{"formula": "zinc titanium nitride ZnTiN2", "sg": "P3m1", "xc": "DFT (r2SCAN)", "magnitude of the Ti quadrupole coupling constant [MHz]": 15.2, "Ti NQR frequency ν_NQR (highest line) [MHz]": 3.26}
{"formula": "Ca-Pt-Al compound CaPtAl2", "sg": "Cmcm", "xc": "DFT (r2SCAN)", "shear modulus μ [GPa]": 45.8, "Young modulus [GPa]": 112, "Poisson ratio": 0.23, "ρ [g/cc]": 6.01, "K [GPa]": 63.4, "A^U": 0.72}
{"formula": "Zr-Cu-Zn compound Zr2Cu3Zn9", "sg": "Cmcm", "xc": "DFT (r2SCAN)", "Fermi-level density of states [per eV per atom]": 0.44}
{"formula": "BaCu4VO(PO4)4", "sg": "P4212", "xc": "r2SCAN+U", "occupation n_3p per P atom": 1.0, "occupied P 3p band center relative to the valence band maximum [eV]": -6.37, "occupation n_2p per O atom": 5.1, "occupied O 2p band center relative to the valence band maximum [eV]": -4.12}
{"formula": "SrGa2B2O7", "sg": "Cmcm", "xc": "DFT (r2SCAN)", "bulk modulus K [GPa]": 92}
{"formula": "Ag2Al2Se3S", "sg": "C2", "xc": "r2SCAN shifted to the HSE06 gap", "calculated energy difference ΔE (absorption onset minus band gap) [eV]": 0.18, "energy at which direct absorption first reaches 10 per micrometre [eV]": 3.95, "direct-transition absorption coefficient α(589 nm) [per μm]": 0.00, "ideal solar conversion efficiency of a 0.5 micron thick PV cell without phonon-assisted absorption [%]": 9.3}
{"formula": "Ta2Si2O8(SO4)", "sg": "Cc", "xc": "DFT (r2SCAN)", "occupation n_2p per O atom": 5.0, "occupied O 2p band center relative to the valence band maximum [eV]": -2.95}
{"formula": "rhodium platinum antimonide RhPtSb6", "sg": "C2/m", "xc": "r2SCAN+rVV10", "shortest Rh–Sb bond length [Å]": 2.62, "shortest Pt–Sb bond length [Å]": 2.67}
{"formula": "Ru-Cu-Zn compound RuCuZn2", "sg": "Fm-3m", "xc": "DFT (r2SCAN)", "ħω_p (intraband, unscreened) [eV]": 5.09, "lowest plasmon frequency [eV]": 13.88, "plasmonic FOM (−Re ε/Im ε) at 633 nm": 0.20, "total solar absorptance of an opaque surface [%]": 42, "light transmittance τv of a 10 nm layer [%]": 32, "mean imaginary part of the interband dielectric function from 800 to 2500 nm": 31}
{"formula": "CdPH", "sg": "Ama2", "xc": "DFT (r2SCAN)", "volume [Å³/atom]": 18}
{"formula": "yttrium tungsten nitride YWN3", "sg": "Pm", "xc": "hybrid DFT (HSE06)", "calculated smallest direct band-gap energy Eg,dir [eV]": 1.92, "bandgap calculated with spin–orbit coupling (SOC) [eV]": 1.93, "calculated lowest direct energy gap with spin–orbit effects [eV]": 1.93}
{"formula": "rubidium lanthanum silver telluride RbLa2AgTe4", "sg": "Cmcm", "xc": "r2SCAN+rVV10", "occupation n_4p per Rb atom": 6.0, "occupied Rb 4p band center relative to the valence band maximum [eV]": -10.85, "occupation n_4d per Ag atom": 9.9, "occupied Ag 4d band center relative to the valence band maximum [eV]": -3.88, "occupation n_5d per La atom": 1.9, "occupation n_4f per La atom": 0.2}
{"formula": "Y2FeNi3P4", "sg": "P-4m2", "xc": "DFT (r2SCAN)", "occupation n_4d per Y atom": 2.3, "occupation n_3d per Fe atom": 6.9, "occupied Fe 3d band center relative to the Fermi level [eV]": -2.42, "occupation n_3d per Ni atom": 8.8, "occupied Ni 3d band center relative to the Fermi level [eV]": -2.79, "occupation n_3p per P atom": 3.7}
{"formula": "Tl2CuGeCl5", "sg": "Cmc21", "xc": "r2SCAN+rVV10", "average QTAIM charge of Tl [e]": 0.75, "average QTAIM charge of Cu [e]": 0.62, "average QTAIM charge of Ge [e]": 1.16, "average QTAIM charge of Cl [e]": -0.66}
{"formula": "Ni-Rh-Pt compound Ni3RhPt2", "sg": "P4/mmm", "xc": "DFT (r2SCAN)", "reflectivity (450 nm) [%]": 67, "reflectivity (550 nm) [%]": 70, "reflectivity (633 nm) [%]": 72, "reflectivity (650 nm) [%]": 73}
{"formula": "half-Heusler ScNiBi", "sg": "F-43m", "xc": "r2SCAN shifted to the HSE06 gap", "direct-transition absorption coefficient α(589 nm) [per μm]": 43, "ideal solar conversion efficiency of a 0.5 micron thick PV cell without phonon-assisted absorption [%]": 1.4}
{"formula": "Cr5Se8", "sg": "P-3m1", "xc": "DFT (r2SCAN)", "Cr 3d PDOS at EF (states/eV/Cr atom)": 0.19, "Se 4p PDOS at EF (states/eV/Se atom)": 0.33}
{"formula": "C2H3AgN4", "sg": "C2/c", "xc": "r2SCAN+rVV10", "shear modulus μ [GPa]": 10.0, "Young modulus [GPa]": 27.4, "Poisson ratio": 0.37, "ρ [g/cc]": 3.17, "K [GPa]": 27.9, "A^U": 18}
{"formula": "ordered AuI0.75Cl0.25", "sg": "Cmm2", "xc": "r2SCAN+rVV10", "average electron effective mass [mₑ]": 0.55}
{"formula": "Eu2SiN3", "sg": "Cmce", "xc": "DFT (r2SCAN)", "log-log slope of magnetic moment versus volume": 0.08, "K [GPa]": 133}
{"formula": "yttrium actinium uranium oxide YAcUO6", "sg": "P-31c", "xc": "DFT (r2SCAN)", "average volume of yttrium atoms by Bader partitioning [Å3]": 12.8, "average volume of actinium atoms by Bader partitioning [Å3]": 23.4, "average volume of uranium atoms by Bader partitioning [Å3]": 14.4, "average volume of oxygen atoms by Bader partitioning [Å3]": 16.7}
{"formula": "Hf-Cr-Mn compound Hf3Cr2Mn7", "sg": "R-3m", "xc": "DFT (r2SCAN)", "electronic density of states N(EF) with SO coupling [per eV per atom]": 0.77, "cohesion energy calculated with SO coupling [eV atom⁻¹]": 4.00}
{"formula": "Ca-Ir-Zn-Al compound CaIrZnAl", "sg": "C2/m", "xc": "DFT (r2SCAN)", "magnitude of the Zn quadrupole coupling constant [MHz]": 16.7, "Zn NQR frequency ν_NQR (highest line) [MHz]": 4.73, "Vzz at the Al nucleus [×10²¹ V/m²]": 3.00, "quadrupole asymmetry parameter for aluminum": 0.23, "magnitude of the Al quadrupole coupling constant [MHz]": 10.6, "Al NQR frequency ν_NQR (highest line) [MHz]": 3.15}
{"formula": "Ba6Pt2IBr3", "sg": "C2/m", "xc": "r2SCAN+rVV10", "heat of formation [eV atom⁻¹]": -1.5}
{"formula": "Ta-Nb-W-Co compound Ta2NbWCo2", "sg": "Fmm2", "xc": "DFT (r2SCAN)", "elastic tensor component C44 [GPa]": 93.9, "elastic tensor component C55 [GPa]": 95.1, "elastic tensor component C66 [GPa]": 97.2}
{"formula": "Mn-Pt-Ga compound MnPt6Ga", "sg": "P4/mmm", "xc": "DFT (r2SCAN)", "Mn 3d PDOS at EF (states/eV/Mn atom)": 0.27, "Pt 5d PDOS at EF (states/eV/Pt atom)": 0.86, "Ga 4s PDOS at EF (states/eV/Ga atom)": 0.15, "Ga 4p PDOS at EF (states/eV/Ga atom)": 0.13}
{"formula": "Ca4Hf4O11", "sg": "Pm", "xc": "DFT (r2SCAN)", "bulk modulus K [GPa]": 148}
{"formula": "aluminum niobium telluride AlNb4Te8", "sg": "R3m", "xc": "r2SCAN+rVV10", "elastic tensor component C11 [GPa]": 102, "elastic tensor component C12 [GPa]": 46.3, "elastic tensor component C13 [GPa]": 36.4, "elastic tensor component C33 [GPa]": 112, "elastic tensor component C44 [GPa]": 25.5, "elastic tensor component C14 [GPa]": -4.8}
{"formula": "Ba-Mg-Sn compound Ba2MgSn7", "sg": "P-4m2", "xc": "DFT (r2SCAN)", "ħω_p (intraband, unscreened) [eV]": 3.63, "smallest principal Drude plasma energy ħω_p [eV]": 2.25, "lowest plasmon frequency [eV]": 11.16, "total solar absorptance of an opaque surface [%]": 38, "light transmittance τv of a 10 nm layer [%]": 17, "bandwidth of hyperbolic dispersion [eV]": 0.00}
{"formula": "indium tantalum fluoride InTa2F11", "sg": "Ibam", "xc": "DFT (r2SCAN)", "splitting of the top two valence bands [eV]": 0.01}
{"formula": "Ac3FeGa2O9", "sg": "P-3m1", "xc": "r2SCAN+U", "absolute value of the spin moment μS at the Fe site (SOC included) [Bohr magnetons]": 3.97}
{"formula": "indium niobium oxide InNb3O9", "sg": "P21", "xc": "DFT (r2SCAN)", "m*h,b [mₑ]": 3.4, "mh* (22° from a) [mₑ]": 4.7, "m*h (8° off [101]) [mₑ]": 18}